Simulation summary

We ran TASK on r2SCAN geometries on In2O3 (Ia-3) with Se on 6.25% of the In sites (1.9×10²¹ cm⁻³) (periodic array of neutral dopants, site beside 6 O, at the undoped r2SCAN lattice, site symmetry 1, no spin-orbit coupling) (remark: not checked against measurements; another form is close in energy, and other methods may prefer it) and found that its shift of the valence band edge on doping (aligned at the host's cores) is -0.046 eV, its spectral weight kept by the valence band edge is 73 %, its share of the valence band edge on Se is 0.3 %, its shift of the conduction band edge on doping (aligned at the host's cores) is 0.184 eV, its spectral weight kept by the conduction band edge is 76 % and its share of the conduction band edge on Se is 4.5 %.
We ran TASK on r2SCAN+rVV10 geometries on 2H-WS2 (P63/mmc) with Hf on 4.17% of the W sites (7.7×10²⁰ cm⁻³) (bulk layered crystal, periodic array of neutral dopants, at the undoped r2SCAN+rVV10 lattice, no spin-orbit coupling) (remark: not checked against measurements; its carriers just fill a band of the ordered array, and might be free in a random alloy) and found that its shift of the valence band edge on doping (aligned at the host's cores) is 0.160 eV, its spectral weight kept by the valence band edge is 87 %, its share of the valence band edge on Hf is 3.2 %, its shift of the conduction band edge on doping (aligned at the host's cores) is 0.044 eV, its spectral weight kept by the conduction band edge is 94 % and its share of the conduction band edge on Hf is 0.3 %.
When c-SrTiO3:Ta (Pm-3m) with Ta_Ti on 6.25% of Ti sites, 1.0×10²¹ cm⁻³ (neutral dopants in a periodic supercell, undoped r2SCAN lattice parameters, without SOC) is calculated with DFT (r2SCAN) (remark: not checked against measurements; forms that distort the whole host were lower), the shift of the valence band edge on doping (aligned at the host's cores) is -0.074 eV, the spectral weight kept by the valence band edge is 99 %, the share of the valence band edge on Ta is 0.0 %, the shift of the conduction band edge on doping (aligned at the host's cores) is 0.053 eV, the spectral weight kept by the conduction band edge is 99 % and the share of the conduction band edge on Ta is 3.2 %.
When c-SrTiO3:Ge (Pm-3m) with Ge_Ti on 6.25% of Ti sites, 1.0×10²¹ cm⁻³ (neutral dopants in a periodic supercell, undoped r2SCAN lattice parameters, without SOC) is calculated with TASK on r2SCAN geometries (remark: not checked against measurements), the shift of the valence band edge on doping (aligned at the host's cores) is 0.012 eV, the spectral weight kept by the valence band edge is 100 %, the share of the valence band edge on Ge is 0.0 %, the shift of the conduction band edge on doping (aligned at the host's cores) is 0.033 eV, the spectral weight kept by the conduction band edge is 79 % and the share of the conduction band edge on Ge is 0.0 %.
We ran TASK on r2SCAN geometries on 7.6×10²⁰ cm⁻³ V-doped SiC (polytype 3C, F-43m, Si-site dopant fraction 1.56%) (periodic doping, neutral charge state, lattice vectors held at pristine r2SCAN values, -42m symmetry at the dopant, SOC off) (remark: not checked against measurements; another form is close in energy, and other methods may prefer it) and found that its shift of the valence band edge on doping (aligned at the host's cores) is -0.050 eV, its spectral weight kept by the valence band edge is 96 %, its share of the valence band edge on V is 1.0 %, its spin splitting of the valence band edge (minority minus majority) is 0.005 eV, its shift of the conduction band edge on doping (aligned at the host's cores) is -0.005 eV and its spectral weight kept by the conduction band edge is 93 %.
We ran TASK on r2SCAN geometries on c-BN:Ge (F-43m) with Ge_N on 3.12% of N sites, 2.7×10²¹ cm⁻³ (periodic doping, neutral charge state, lattice vectors held at pristine r2SCAN values, 3m symmetry at the dopant, SOC off) (remark: not checked against measurements; another form is close in energy, and other methods may prefer it) and found that its shift of the valence band edge on doping (aligned at the host's cores) is -0.409 eV, its spectral weight kept by the valence band edge is 72 %, its share of the valence band edge on Ge is 3.4 %, its spin splitting of the valence band edge (minority minus majority) is 0.062 eV, its shift of the conduction band edge on doping (aligned at the host's cores) is 0.024 eV and its spectral weight kept by the conduction band edge is 95 %.
We ran LAK on r2SCAN geometries on Sn-doped anatase TiO2 (I41/amd) with 3.12% of the Ti sites substituted (9.1×10²⁰ cm⁻³) (neutral dopants in a periodic supercell, undoped r2SCAN lattice parameters, without SOC) (remark: not checked against measurements) and found that its shift of the valence band edge on doping (aligned at the host's cores) is -0.010 eV, its spectral weight kept by the valence band edge is 99 %, its share of the valence band edge on Sn is 0.1 %, its shift of the conduction band edge on doping (aligned at the host's cores) is 0.041 eV, its spectral weight kept by the conduction band edge is 92 % and its share of the conduction band edge on Sn is 0.0 %.